Simulation summary

1. Ta₂V₄In₃C₃ (space group No. 15): r2SCAN g(EF) 0.52 per eV per atom
2. PrNiB₄ (space group No. 139): r2SCAN resistivity–mean free path product along the worst axis 23.1 ×10⁻¹⁶ Ω m²
3. Ag₃Al₇ (space group No. 2): r2SCAN real permittivity ε′ at 633 nm -31, imaginary part of the relative permittivity at 633 nm 27
4. ordered CoSn₀.₅Ge₀.₅ (space group No. 14): r2SCAN bulk-to-shear modulus ratio 2.23, longitudinal wave speed cL 5.12 km s⁻¹, transverse sound velocity 2.71 km s⁻¹, Debye-averaged speed of sound 3.03 km s⁻¹, ΘD 370 K, minimum lattice thermal conductivity 0.98 W m⁻¹ K⁻¹
5. TiO₂ (space group No. 152): HSE06 computed VBM–CBM gap 5.24 eV [lab value: TiO2 (TiO2(B)): band gap 3.0 eV (n-type)]
6. ordered RaTe₀.₅Se₀.₅ (space group No. 166): r2SCAN+rVV10 me* (DOS) 1.0 m_e, effective density of states for electrons at T = 300 K 2.6e+19 cm⁻³, energy distance from the lowest conduction band to the next 2.24 eV, effective mass of holes 0.95 m_e, valence-band density-of-states effective mass 1.7 m_e, effective density of states for holes at T = 300 K 5.7e+19 cm⁻³
7. Ni₂FeAsO₆ (space group No. 146): r2SCAN+U compression modulus 207 GPa
8. Ba₃Zn₂In (space group No. 123): r2SCAN CIELAB lightness L* 83, CIE 1976 a* coordinate -1, b* -3, CIELAB chroma 3